* ZrO2 in the monoclinic P21/c phase, Sc substituting on 6.25% of cation sites and Cl on 3.12% of anion sites, zero stress, one Zr30Sc2O62Cl2 special quasirandom structure (SQS): r2SCAN+rVV10 average effective coordination number of Cl 3.4, average bond length l_av of Cl 2.545 angstrom